First-principles data

formula	symmetry	case	functional	remark	result	observed
Bi₂TiAlO₆ (bismuth titanium aluminum oxide)	I4mm, #107	-	DFT-PBEsol	doubtful: the cell and its end members may not have kept one structure	energy of mixing from BiAlO3 and BiTiO3 in the P4mm structure 14.79 meV/atom	-
Y₂Sc₃N₅ (yttrium scandium nitride)	R3̄m, #166	neutral N vacancy defect (site 2 of 3), 30-atom cell, from the pure elements	PET-OMat-S+D3(BJ) (machine-learned potential)	-	formation energy 3.58 eV	-
beta-Ge3N4	P63/m	C substituting for N (site 1 of 2), 1 in 16	rev-vdW-DF2	doubtful	theoretical widest gap near the Fermi level 0.472 eV	-
Zn₃Hg₂S₄Se	R3m, #160	-	Stillinger-Weber (force field)	-	lowest optical phonon at the zone centre (negative if imaginary) 38.64 cm⁻¹	-
YRu3B2	P6/mmm	neutral Y vacancy, 36-atom cell, from the pure elements	MACE-MPA-0 (machine-learned potential)	-	formation energy 3.42 eV	-
Nb₂Ta₂CN₃	P3m1, #156	-	PET-OMat-S (machine-learned potential)	-	volume 10.9 Å³ per atom	-
InPN₂	P3m1, #156	ultrathin sheet, 3 layers	DFT (LDA)	doubtful	work function 5.12 eV	-
diamond cubic elemental silicon	-	neutral Li interstitial, 54-atom cell, from the pure elements	MACE-MPA-0 (machine-learned potential)	-	formation energy 0.30 eV	-
AlGa₂BAs₄	Pm, #6	-	GFN1-xTB (tight binding)	-	volume 20.3 Å³ per atom	-
PtNiSi₂ (platinum nickel silicide)	Pmn2₁, #31	neutral Ni vacancy defect, 32-atom cell, from the pure elements	DFT-r2SCAN	doubtful: it includes the strain energy of another functional's geometry	formation energy 1.91 eV	-
Ga₄SbAs₂P	P4̄2m, #111	-	GFN1-xTB (tight binding)	-	transverse speed of sound in a polycrystal 2.450 km/s; elastic Debye temperature 279.0 K	-
In₂GaAlSb₄ (indium gallium aluminum antimonide)	P4̄m2, #115	Si substitutional on Ga, 1 in 4	PBEsol+D3	doubtful: it includes the strain energy of another functional's geometry	substitution energy 1.13 eV	-
Nb₄Ta₄SiCN₄	C222, #21	-	LAK	doubtful: it includes the strain energy of another functional's geometry	energy of mixing from Ta2Nb2CN2 and Ta2Nb2SiN2 in the I-4m2 structure 2.895 meV/atom	-
GeSi₇	R3, #146	neutral Ge self-interstitial, 32-atom cell, Si-rich	PET-OMAD-S (machine-learned potential)	-	formation energy 1.71 eV	-
bcc Fe	Im-3m	(001) surface, 12.5 Å film	DFT-PBEsol	-	surface energy 3.06 J/m²	Fe (Im-3m): mean surface energy 1.95 J/m² (in ultra high vacuum or helium)
intermetallic WNb₃	Pmmm, #47	Re substitutional on Nb (site 2 of 3), under -0.8% of biaxial strain in the (100) plane ({110} on the underlying cubic axes), 1 in 24	DFT-r2SCAN	-	substitution energy -0.94 eV	-
BiSbSeTe2	P-1	neutral Se vacancy, 30-atom cell	PBE+D4	-	theoretical gap between filled and empty levels 0.000 eV	-
InCuGa₂O₄ (indium copper gallium oxide)	P6̄m2, #187	Hg substitutional on Ga, 1 in 8	MACE-MPA-0 (machine-learned potential)	-	substitution energy 5.09 eV	-
InGaS₂ (indium gallium sulfide)	P6₃mc, #186	neutral In vacancy defect, under +1.5% of biaxial strain in the (0001) plane, 32-atom cell	r²SCAN+D4	-	theoretical widest gap near the Fermi level 0.411 eV; theoretical gap between filled and empty levels 0.000 eV	-
intermetallic CoNiAl₂(110) surface	P4/mmm, #123	4.1 Å film	DFT-PBE	-	surface energy 1.88 J/m²	-
CdSnPSb	R3m	(11-20) surface, 8.7 Å film	DFT-PBE	-	theoretical band gap 0.52 eV	-
germanium disulphide (GeS₂)	C2/m, #12	-	rVV10	doubtful: it relaxed to a cell whose proportions differ from the given one's by over 8%	theoretical widest gap near the Fermi level 1.450 eV; theoretical gap between filled and empty levels 1.450 eV	GeS2 (amorphous): optical gap 3.15 eV
Y₂C₂IBr	-	Te substitutional on Br in a sheet, 1 in 4	DFT-PBE	-	density of states within about 0.4 eV of the Fermi level 0.256 states/eV per atom	-
In2GaSb3	P3m1	neutral In vacancy (site 2 of 2), 24-atom cell	DFT-PBEsol	-	density of states within about 0.4 eV of the Fermi level 0.348 states/eV per atom	-
Li₆AsPO₈	Pm, #6	-	MACE-MPA-0+D3(BJ) (machine-learned potential)	-	bulk modulus 77 GPa	-
spinel cadmium selenochromite	-	-	DFT-PBEsol	-	lattice constant a 10.69 Å	a = 10.721 Å (spinel)
NaLiTa₂O₆ (sodium lithium tantalum oxide)	R3, #146	neutral Na-on-Li antisite defect, 40-atom cell	DFT-PBE	doubtful	theoretical widest gap near the Fermi level 3.227 eV	-
HgCdSTe(112̄0) surface	P3m1, #156	8.7 Å film	DFT-PBEsol	-	mean distance to the nearest neighbour 2.563 Å; distance between the film's outermost nuclei 7.549 Å; shortest distance between two atoms 2.464 Å	-
MoSi2-type Ti2Pd	I4/mmm	(100) surface, 7.7 Å film	revPBE	doubtful: it includes the strain energy of another functional's geometry	surface energy 1.94 J/m²	-
In2GaAl2N5	Imm2	-	PET-OMat-S (machine-learned potential)	-	formation energy -0.61 eV per atom	-
SnSSe	P3m1, #156	ultrathin sheet, 3 layers	PBE+D3(BJ)	-	electron effective mass 0.37 electron masses	-
WMoB₄ (tungsten molybdenum boride)	R3m, #160	-	PET-MAD-S 1.6 (machine-learned potential)	-	lowest optical phonon at the zone centre (negative if imaginary) 154.6 cm⁻¹	-